Within HSE06 on r2SCAN geometries, an O atom (bonded to 4 Zn; 2.95 Å from the defect) at an O vacancy holding one H (charge -1; as H on metal; the missing O was bonded to 4 Zn; nearest metals Zn at 1.4 Å, Zn at 1.6 Å, Zn at 1.8 Å, Zn at 2.2 Å and Zn at 3.6 Å) in a-Ga-Zn-O (cation ratio Ga:Zn = 1:5) (remark: such values missed their lab check; a learned potential made the glass; metals trap two of the electrons, and in HSE06 such forms are almost never as stable as charge +1) is found to have a ¹⁷O NMR quadrupolar coupling parameter C_Q of -1.90 MHz.
An O atom (bonded to 1 In and 2 Ga; 3.95 Å from the defect) at interstitial H (charge -1; as H on metal; nearest metals In at 1.9 Å, In at 1.9 Å, Ga at 2.7 Å, Ga at 2.8 Å and Ga at 3.3 Å) in a-In-Ga-O (cation ratio In:Ga = 1:2) was studied in r²SCAN (remark: such values missed their lab check; a learned potential made the glass; usually not the lowest form at this charge), where its ¹⁷O NMR quadrupolar coupling parameter C_Q equals 4.23 MHz and its quadrupole asymmetry parameter η equals 0.76.
An O atom (bonded to 1 In, 2 Ga and 1 Zn; 3.92 Å from the defect) at interstitial H (charge -1; as a hydroxyl; nearest metals Ga at 2.4 Å, In at 2.6 Å, In at 2.6 Å, Zn at 3.0 Å and Ga at 3.2 Å) in InGaZnO4 (amorphous, quench rate = 270 K/ps) was studied in r²SCAN (remark: such values missed their lab check; a learned potential made the glass; it may ionize in a larger cell; metals trap two of the electrons, and in HSE06 such forms are almost never as stable as charge +1; includes a lasting rearrangement of the glass), where its ¹⁷O NMR quadrupolar coupling parameter C_Q equals -2.60 MHz and its quadrupole asymmetry parameter η equals 0.60.
Within HSE06 on r2SCAN geometries, an O atom (bonded to 1 Ga and 3 Zn at 1.86 to 2.19 Å) in a-In–Ga–Zn–O with cation ratio In:Ga:Zn = 1:4:1 (pristine structure from quench run 2) (remark: such values missed their lab check; a learned potential made the glass) is found to have a ¹⁷O NMR quadrupolar coupling parameter C_Q of 3.74 MHz.